crystal; space group; case; functional; remark; result
Te4O9; R-3, rhombohedral; -; G0W0 with spin-orbit coupling; -; calculated bandgap 4.16 eV
MgV2O5; Cmcm, orthorhombic; -; Boltzmann equation in r2SCAN+U; without scattering by spins; "ratio of maximum to minimum directional lattice thermal conductivity at room temperature from the Boltzmann transport equation with r2SCAN+U 1.50; κ_lat along the lowest-conductivity axis (T = 300 K, BTE, r²SCAN+U) 4.82 W m⁻¹ K⁻¹; average lattice thermal conductivity at room temperature (r2SCAN+U) 6.32 W m⁻¹ K⁻¹"
Li2SrSiO4; P3_121, trigonal; -; r2SCAN+rVV10; -; "shear elastic modulus 63 GPa; elastic modulus 157 GPa"
SrSiN2; P21/c; temperature: 300, mass of: Sr, mass: 137.3; Boltzmann equation in r2SCAN, with Sr's mass set to 137.3; -; "relative coherence contribution to the lattice thermal conductivity at room temperature (BTE, r2SCAN, one element's mass changed) 7.90 %; relative weight of four-phonon processes in the scattering of heat-conducting phonons at room temperature after changing the mass of one atomic species (r2SCAN Boltzmann transport) 10.0 %; mean free path Λ50 at which the normalized cumulative κ_lat reaches 0.5 (r²SCAN BTE, one element's mass modified, T = 300 K) 4.8 nm; a-axis lattice thermal conductivity κ_lat at room temperature with mass substitution on one element (r2SCAN, phonon BTE) 3.14 W m⁻¹ K⁻¹; κl,b (300 K, BTE, r2SCAN, mass substitution on one element) 4.08 W m⁻¹ K⁻¹; c-axis lattice thermal conductivity at room temperature from the Boltzmann transport equation in r2SCAN with the atomic mass of one element altered 5.14 W m⁻¹ K⁻¹"